Simulation summary

* Ge11C (space group P3m1): r²SCAN+SOC volume 21.0 Å3/atom
* tetragonal H4NBr, +0.75% uniaxial strain along [100]: PBEsol+D3 calculated VBM–CBM gap 4.74 eV
* lithium zinc aluminum selenide (LiZn2AlSe4) (space group I-42m): DFT (r2SCAN) lowest ω_opt(Γ) (< 0 if imaginary) 78.43 cm-1
* Mg2PtPd (space group I4/mmm): PET-MAD-S 1.6 (machine-learned potential) (remark: doubtful: it relaxed to a cell whose proportions differ from the given one's by over 8%) E_form -0.84 eV per atom